Simulation summary

Within GGA-PBEsol, ordered Mg₀.₄Hg₀.₆Se₀.₈Te₀.₂ in Imm2 is found to have an average volume per atom of 29 Å³/atom.